DFT results

CdFeOS in R3m, rhombohedral | DFT-PBE | magnetization M: 0.94 μB/atom
Mn3NiF8 in P-42m, tetragonal | DFT-PBEsol | magnetization M: 0.25 μB/atom
Ti3MoRuCo in P4mm, tetragonal, ε_biax = +0.5% in the (001) plane | RPBE | magnetization M: 0.06 μB/atom
MoVS4 in P-6m2 | rev-vdW-DF2 | magnetization M: 0.12 μB/atom
Ag2Cr3NbO8 in R-3m, rhombohedral | PBE+U | magnetization M: 0.64 μB/atom
HgMnS2 in P3m1, trigonal, lattice parameters set to HgZnS2 values | DFT-PBE | magnetization M: 1.25 μB/atom
SrLa2FeO6 in R-3, rhombohedral | DFT (LDA) | magnetization M: 0.20 μB/atom
RuCo5 in Amm2, +1.5% biaxial strain in the (100) plane | DFT-PBEsol | magnetization M: 1.15 μB/atom
BaCa2MnAs3 in Pnma, orthorhombic | DFT-PBE | magnetization M: 0.57 μB/atom
Fe3PbSn in R-3m, +1.8% shear strain between [0001] and [1-100] | DFT-PBE | magnetization M: 1.28 μB/atom
Mn2CoO3 in Immm, orthorhombic, ε_biax = -0.8% in the (001) plane | DFT (LDA) | magnetization M: 1.91 μB/atom
MnCoPd3Fe3 in Pmm2 | DFT-PBE | magnetization M: 1.88 μB/atom
SbFeO3 in R3c, rhombohedral | DFT-PBEsol (remark: not the ground state; doubtful) | magnetization M: 0.96 μB/atom
FeCoB2 in I-4m2, tetragonal | DFT-PBE | magnetization M: 0.42 μB/atom
ilmenite-type MnGeO3 in R-3 | SCAN | magnetization M: 0.00 μB/atom
ZrTiBi2Br2, 2D sheet | DFT-PBE (remark: doubtful) | magnetization M: 0.03 μB/atom
Sr2ZrRuO6 in I4/m, tetragonal, -4.5% biaxial strain in (001), no Poisson relaxation | DFT-HSE06 | magnetization M: 0.20 μB/atom
Ti3Cr9Si4 in Pm | DFT-PBE | magnetization M: 0.00 μB/atom
FeVN2Cl2 in P-6m2, +2% uniaxial strain along [1-100], other dimensions held | rev-vdW-DF2 | magnetization M: 0.75 μB/atom
La2BiFeO6 in R-3, rhombohedral | DFT (LDA) | magnetization M: 0.50 μB/atom
LiV6O15 in Cm, monoclinic | PBE+U | magnetization M: 0.04 μB/atom
SrPbRu2O6 in Imm2 | r2SCAN+rVV10 | magnetization M: 0.40 μB/atom
Nb4MnC2S4 in P2/m, +3% uniaxial strain along [100] | DFT-PBEsol | magnetization M: 0.15 μB/atom
CoGe in Pm-3m | DFT-PBEsol | magnetization M: 0.37 μB/atom